1. WGeSi (I4mm, tetragonal): GGA-PBEsol lowest optical-branch frequency at the BZ center (negative for an imaginary mode) 186.0 1/cm
2. HfMoCN (Pm, monoclinic): PET-OMat-S (machine-learned potential) lowest optical-branch frequency at the BZ center (negative for an imaginary mode) 118.6 1/cm
3. ZrPtS₄ (P2/m, monoclinic), uniaxial strain ε = +2% along [001]: PBE+D3(BJ) lowest optical-branch frequency at the BZ center (negative for an imaginary mode) -121.3 1/cm
4. BiInSe3, sheet, -1.6% biaxial strain in its plane: GGA-PBE lowest optical-branch frequency at the BZ center (negative for an imaginary mode) 27.75 1/cm
5. A15 Mo3Os (Pm-3n), +2.4% biaxial strain in the (001) plane: r2SCAN meta-GGA lowest optical-branch frequency at the BZ center (negative for an imaginary mode) 78.41 1/cm
6. L10 NiCu (P4/mmm), -2.4% biaxial strain in the (001) plane: PET-OMat-S (machine-learned potential) lowest optical-branch frequency at the BZ center (negative for an imaginary mode) 189.2 1/cm
7. Ti2NbMoSi8 (Pmm2): PET-OMat-S (machine-learned potential) lowest optical-branch frequency at the BZ center (negative for an imaginary mode) 55.88 1/cm
8. Ru₃Rh (P6̄m2, hexagonal): PET-MAD-S 1.6 (machine-learned potential) lowest optical-branch frequency at the BZ center (negative for an imaginary mode) 115.3 1/cm